formula	functional	calculated E_gap [eV]	lab value
1T-tungsten(IV) sulfide	r2SCAN+rVV10	0.00	WS2 (phase not stated): band gap = 1.4 eV (bulk)